TaVRu2 [P4/mmm], (110) surface, 4.1 Å film by PBEsol -> electronic density of states near the Fermi level (within about 0.2 eV) 1.264 states/eV per atom
Ge3Si5 [Pmm2], Ga substituting for Ge (site 1 of 3), 1 in 12 by PET-OMAD-S (machine-learned potential) -> substitution energy 0.15 eV